Computed values

Calculations on a polar-face SiO2/4H-SiC structure with one Si atom near the interface replaced by P (SiO2 on carbon-face (000-1) 4H-SiC, site in the SiC 1.4 Å away from interface 2, with 4 nearest-neighbour C) with TASK (remark: one site in one model; shallow levels aren't counted) yield a stable charge across the gap of 4H-SiC of 1 e.

Calculations on interstitial O near the interface of Al2O3 on 4H-SiC(0001) (5.2 Å into the amorphous Al2O3 from interface 2, the C face, (000-1), of 4H-SiC against Al2O3, bonded to 2 Al at charge 0, bonded to 3 Al at charge -2) with r²SCAN (remark: one site in one model; shallow levels aren't counted; its depth differs with its charge) yield a stable charge across the gap of 4H-SiC of -2 e.